| crystal | symmetry | case | theory | surface formation energy [J/m²] |
|---|---|---|---|---|
| Pt₂Mo | Immm | (100)-oriented surface, 8.2 Å film | MEAM (force field) | 2.58 |